Calculated properties

compound; space group; case; functional; remark; result
SnGeS3Se; Ima2; -1.5% biaxial strain in the (001) plane; r2SCAN; -; "strain-induced change in total energy 3.621 meV per atom; mean in-plane stress σ∥ (positive = tensile) -1.633 GPa"
GaLaO3; Imma; -0.8% biaxial strain parallel to (010); PBEsol; -; "strain-induced change in total energy 1.671 meV per atom; mean in-plane stress σ∥ (positive = tensile) -2.564 GPa"
ordered RbTa0.5Nb0.5O3; P4/mmm; +5.4% shear, axes [110] and [001]; PBE; -; "strain-induced change in total energy 12.93 meV per atom; shearing stress 5.691 GPa"
As2Hf3PRu3; P-6; -1.5% biaxial strain parallel to (11-20); PET-MAD-S 1.6 (machine-learned potential); -; "strain-induced change in total energy 7.419 meV per atom; mean in-plane stress σ∥ (positive = tensile) -5.190 GPa"
ordered Ge0.5Si0.5O2; Cmmm; uniaxial ε_[010] = +3%, ε⊥ = 0; rigid-ion Morse (force field); -; "strain-induced change in total energy 12.00 meV per atom; uniaxial stress (tension positive) 13.68 GPa"
O5TiW; Pmn2_1; +2.4% biaxial strain in (001), no Poisson relaxation; PET-OMAD-S (machine-learned potential); -; "strain-induced change in total energy 14.58 meV per atom; mean in-plane stress σ∥ (positive = tensile) 6.842 GPa"
Cd4Al6O12S; I-43m; -1% uniaxial strain along [111]; PBE; -; "strain-induced change in total energy 0.533 meV per atom; uniaxial stress (tension positive) -1.016 GPa"
HLiO; P4/nmm; ε_[100] = +1.5%, uniaxial; PBE+D3(BJ); -; "strain-induced change in total energy 0.305 meV per atom; uniaxial stress (tension positive) 1.021 GPa"
SeTeZr; -; isolated sheet, +1% in-plane biaxial strain; PBE; -; "strain-induced change in total energy 1.449 meV per atom; average in-plane stress (tensile positive) 0.632 N/m"
BeCo2O3; Imm2; -3% biaxial strain in the (001) plane, other dimensions held; SevenNet-l3i5 (machine-learned potential); -; "strain-induced change in total energy 16.14 meV per atom; mean in-plane stress σ∥ (positive = tensile) -8.415 GPa"
CuPt-ordered GaP0.5As0.5; R3m; -1.5% biaxial strain parallel to (11-20); PET-OMat-S (machine-learned potential); -; "strain-induced change in total energy 4.503 meV per atom; mean in-plane stress σ∥ (positive = tensile) -2.207 GPa"
alpha-B3BiO6; C2; uniaxial ε_[001] = -2.4%, ε⊥ = 0; PBEsol; -; "strain-induced change in total energy 4.885 meV per atom; uniaxial stress (tension positive) -5.191 GPa"
MgHgSe2; P3m1; -1.5% uniaxial strain along [1-100]; PBEsol; -; "strain-induced change in total energy 0.772 meV per atom; uniaxial stress (tension positive) -0.578 GPa"
AlBiFe2O6; R3; ε_[0001] = +3%, uniaxial; PET-OMat-S (machine-learned potential); -; "strain-induced change in total energy 5.119 meV per atom; uniaxial stress (tension positive) 4.655 GPa"
ordered CoGe0.25Si0.75; R3; +1% biaxial strain parallel to (0001); PBEsol; -; "strain-induced change in total energy 2.636 meV per atom; mean in-plane stress σ∥ (positive = tensile) 4.016 GPa"
sphalerite (SZn); -; -1% biaxial strain parallel to (001); PET-OMAD-S (machine-learned potential); -; "strain-induced change in total energy 1.107 meV per atom; mean in-plane stress σ∥ (positive = tensile) -0.923 GPa"
cryolite-type Cl6Na3Sc; -; -2.4% biaxial strain in (001), no Poisson relaxation; PET-OMAD-S (machine-learned potential); -; "strain-induced change in total energy 5.281 meV per atom; mean in-plane stress σ∥ (positive = tensile) -1.603 GPa"
ordered In0.25Ga0.25Al0.5N; I-4; ε_[100] = -1.2%, uniaxial; LDA; -; "strain-induced change in total energy 0.788 meV per atom; uniaxial stress (tension positive) -1.792 GPa"
TiSnS4; P-3m1; +0.8% biaxial strain in the (0001) plane; PBE+D3(BJ); -; "strain-induced change in total energy 1.025 meV per atom; mean in-plane stress σ∥ (positive = tensile) 1.275 GPa"
hawleyite (CdS); -; +1.5% biaxial strain in (110), no Poisson relaxation; PET-OMat-S (machine-learned potential); -; "strain-induced change in total energy 4.338 meV per atom; mean in-plane stress σ∥ (positive = tensile) 1.706 GPa"
InGaAs2; P3m1; +1.5% biaxial strain in the (11-20) plane, other dimensions held; PET-MAD-S 1.6 (machine-learned potential); -; "strain-induced change in total energy 4.989 meV per atom; mean in-plane stress σ∥ (positive = tensile) 2.019 GPa"
Co2Ni2RuSi10; I4mm; -2.25% biaxial strain parallel to (001); GFN1-xTB (tight binding); doubtful: it relaxed to a cell whose proportions differ from the given one's by over 8%; "strain-induced change in total energy 3.207 meV per atom; mean in-plane stress σ∥ (positive = tensile) -1.614 GPa"
ordered K0.5Li0.5NbO3; R3; -3% biaxial strain parallel to (0001); PBE; -; "strain-induced change in total energy 21.68 meV per atom; mean in-plane stress σ∥ (positive = tensile) -7.472 GPa"
Cd8SSe4Te3; P3m1; +1% biaxial strain in the (0001) plane; PBE; -; "strain-induced change in total energy 1.101 meV per atom; mean in-plane stress σ∥ (positive = tensile) 0.691 GPa"